DFT results

Fe_W in WAs2 (No. 12) (substitution level 1/12) was studied in HSE03, where its density of states N(E) averaged over approximately EF ± 0.4 eV equals 0.299 states/eV per atom.
Mn6Ga5 (No. 194) was studied in r2SCAN+rVV10, where its density of states N(E) averaged over approximately EF ± 0.4 eV equals 0.587 states/eV per atom, its DOS spin polarization near EF equals -43.22 % and its largest single-site spin moment (m_max) equals 3.635 μB.